First-principles data

compound & symmetry & system & method & remark & mean size of an atom's magnetic moment [μB] & largest size of an atom's magnetic moment [μB] \\
\hline
Co2Si & Pnma & antisite disorder, long-range order parameter 0.91, where 1 is ordered and 0 random, begun with parallel moments & GGA-PBEsol & any ferromagnetism of this host is weak, and may not be real & 0.27 & 1.75 \\